DFT results

Formula  System  Theory  Remark  Zero-point correction to the activation energy of diffusion [eV]
an extra O atom in amorphous Ta50C25N25  mean over cells  r²SCAN  not checked against measurements; a saddle's energy may be too low, if the glass itself settled; a most stable site has a host atom moved to another place, and a lower one may have been missed; a learned potential made the glass  -0.01